Simulation summary

Task: estimate the HSE06 result for the Si–Si complex (SiB–SiB) in BN (F-43m) (charge +1, spin 1/2, about C2v symmetry, nucleus: N with 3 B at 1.55 to 1.57 Å and 1 Si at 1.70 Å, 1.7 Å from the atom with the most spin, mean of 4 alike).
Answer: nitrogen-14 hyperfine interaction tensor eigenvalue closest to zero 15.3 MHz, intermediate-magnitude principal value of the ¹⁴N hyperfine tensor 15.5 MHz, principal ¹⁴N hyperfine coupling constant of largest magnitude 20.7 MHz and core contribution to A_iso(¹⁴N) -1.11 MHz

Task: estimate the HSE06 result for a Cr dopant on an Al site (CrAl) in w-AlN (charge 0, spin 3/2, about Cs symmetry, nucleus: N with 3 Al at 1.89 Å and 1 Cr at 1.97 Å, 1.97 Å from the atom with the most spin).
Answer: nitrogen-14 hyperfine interaction tensor eigenvalue closest to zero -1.96 MHz, intermediate-magnitude principal value of the ¹⁴N hyperfine tensor -2.60 MHz, principal ¹⁴N hyperfine coupling constant of largest magnitude -4.82 MHz and core contribution to A_iso(¹⁴N) 0.24 MHz

Task: estimate the HSE06 result for Ag on Si's site in β-Si3N4 (P63/m) (charge -1, spin 1, about Cs symmetry, nucleus: N with 2 Si at 1.67 to 1.68 Å and 1 Ag at 2.08 Å, 2.08 Å from the atom with the most spin).
Answer: nitrogen-14 hyperfine interaction tensor eigenvalue closest to zero 12.2 MHz, intermediate-magnitude principal value of the ¹⁴N hyperfine tensor 12.4 MHz, principal ¹⁴N hyperfine coupling constant of largest magnitude 42.8 MHz and core contribution to A_iso(¹⁴N) -9.94 MHz

Q: What does HSE06 give for an Os dopant on a Ga site (OsGa) in wurtzite GaN (charge +3, spin 1, about C3v symmetry, nucleus: N with 1 Os at 1.88 Å and 3 Ga at 2.08 Å, 1.88 Å from the atom with the most spin)?
A: The nitrogen-14 hyperfine interaction tensor eigenvalue closest to zero is 3.82 MHz, the intermediate-magnitude principal value of the ¹⁴N hyperfine tensor is 3.82 MHz, the principal ¹⁴N hyperfine coupling constant of largest magnitude is -4.22 MHz and the core contribution to A_iso(¹⁴N) is -4.10 MHz.